Simulation summary

compound & space group & method & result \\
\hline
orthorhombic Y$_{3}$Pt$_{2}$Zn$_{9}$ & #71 & r²SCAN & principal component of the electric field gradient at the platinum site -19.7 ×10²¹ V/m²; EFG asymmetry parameter η at the Pt site 0.91 \\
tetragonal LaAuZnAl$_{2}$ & #119 & r²SCAN & principal component of the electric field gradient at the gold site -11.3 ×10²¹ V/m²; EFG asymmetry parameter η at the Au site 0.00 \\
Rb3Hg2Cl5F2 & I4/mmm & r2SCAN+rVV10 & principal component of the electric field gradient at the mercury site -11.8 ×10²¹ V/m²; EFG asymmetry parameter η at the Hg site 0.00; magnitude of C$_{Q}$(Hg) 111 MHz; highest zero-field quadrupole resonance frequency of the Hg nuclei 55.3 MHz \\
tetragonal La$_{2}$Rh$_{4}$AuSb$_{3}$ & #115 & r²SCAN & principal component of the electric field gradient at the gold site 6.59 ×10²¹ V/m²; EFG asymmetry parameter η at the Au site 0.00 \\
YOsB2 & Pnma & r²SCAN & principal component of the electric field gradient at the boron site 0.33 ×10²¹ V/m² \\
Au9InSn2 & P-1 & r²SCAN & principal component of the electric field gradient at the tin site -3.32 ×10²¹ V/m² \\
monoclinic LaHgO$_{2}$Cl & #11 & r²SCAN & principal component of the electric field gradient at the mercury site -65.2 ×10²¹ V/m²; EFG asymmetry parameter η at the Hg site 0.14 \\
LaYPt & P4/nmm & r²SCAN & principal component of the electric field gradient at the lanthanum site 4.71 ×10²¹ V/m²; magnitude of C$_{Q}$(La) 23.5 MHz; highest zero-field quadrupole resonance frequency of the La nuclei 5.03 MHz \\
orthorhombic CoNi$_{5}$Pt$_{6}$ & #65 & r²SCAN & principal component of the electric field gradient at the cobalt site 3.32 ×10²¹ V/m²; EFG asymmetry parameter η at the Co site 0.12; magnitude of C$_{Q}$(Co) 33.8 MHz; highest zero-field quadrupole resonance frequency of the Co nuclei 7.22 MHz \\
monoclinic FeNi$_{2}$PdPt & #11 & r²SCAN & principal component of the electric field gradient at the platinum site 4.90 ×10²¹ V/m²; EFG asymmetry parameter η at the Pt site 0.42 \\
monoclinic YPt$_{2}$B$_{2}$ & #15 & r²SCAN & principal component of the electric field gradient at the platinum site -24.9 ×10²¹ V/m²; EFG asymmetry parameter η at the Pt site 0.85 \\
hexagonal Zr$_{6}$MnAu$_{2}$ & #189 & r²SCAN & principal component of the electric field gradient at the gold site 30.7 ×10²¹ V/m²; EFG asymmetry parameter η at the Au site 0.00 \\
Pt6AuGa & P4/mmm & r²SCAN & principal component of the electric field gradient at the gold site 1.59 ×10²¹ V/m²; EFG asymmetry parameter η at the Au site 0.00; magnitude of C$_{Q}$(Au) 21.0 MHz; highest zero-field quadrupole resonance frequency of the Au nuclei 10.5 MHz \\
rhombohedral Pd$_{3}$AuSn$_{6}$ & #166 & r²SCAN & principal component of the electric field gradient at the gold site -21.0 ×10²¹ V/m²; EFG asymmetry parameter η at the Au site 0.00; magnitude of C$_{Q}$(Au) 278 MHz; highest zero-field quadrupole resonance frequency of the Au nuclei 139 MHz \\
orthorhombic Ca$_{5}$PdAu$_{2}$ & #55 & r²SCAN & principal component of the electric field gradient at the gold site 6.04 ×10²¹ V/m²; EFG asymmetry parameter η at the Au site 0.32 \\
Ba3Ca2Ag4 & C2/m & r²SCAN & principal component of the electric field gradient at the calcium site 3.82 ×10²¹ V/m²; EFG asymmetry parameter η at the Ca site 0.25; magnitude of C$_{Q}$(Ca) 3.76 MHz; highest zero-field quadrupole resonance frequency of the Ca nuclei 0.801 MHz \\
orthorhombic SrCaHgP$_{2}$ & #36 & r2SCAN+rVV10 & principal component of the electric field gradient at the mercury site 21.2 ×10²¹ V/m²; EFG asymmetry parameter η at the Hg site 0.34; magnitude of C$_{Q}$(Hg) 199 MHz; highest zero-field quadrupole resonance frequency of the Hg nuclei 101 MHz \\
tetragonal SrAu$_{2}$InGa & #119 & r²SCAN & principal component of the electric field gradient at the gold site -10.3 ×10²¹ V/m²; EFG asymmetry parameter η at the Au site 0.09 \\
CaHgGe & P63mc & r²SCAN & principal component of the electric field gradient at the mercury site 21.6 ×10²¹ V/m²; EFG asymmetry parameter η at the Hg site 0.00 \\
tetragonal HfRuPtGa & #119 & r²SCAN & principal component of the electric field gradient at the platinum site 14.2 ×10²¹ V/m²; EFG asymmetry parameter η at the Pt site 0.00 \\
tetragonal BaSr$_{2}$In & #99 & r²SCAN & principal component of the electric field gradient at the barium site -4.34 ×10²¹ V/m²; EFG asymmetry parameter η at the Ba site 0.00; magnitude of C$_{Q}$(Ba) 24.7 MHz; highest zero-field quadrupole resonance frequency of the Ba nuclei 12.4 MHz; principal component of the electric field gradient at the indium site -7.32 ×10²¹ V/m²; EFG asymmetry parameter η at the In site 0.00 \\
tetragonal Ni$_{2}$PtIn & #139 & r²SCAN & principal component of the electric field gradient at the platinum site -5.12 ×10²¹ V/m²; EFG asymmetry parameter η at the Pt site 0.00 \\
monoclinic Ca$_{3}$NiAu & #12 & r²SCAN & principal component of the electric field gradient at the gold site -13.7 ×10²¹ V/m²; EFG asymmetry parameter η at the Au site 0.45 \\
tetragonal Ni$_{2}$RhPt & #123 & r²SCAN & principal component of the electric field gradient at the rhodium site -0.56 ×10²¹ V/m² \\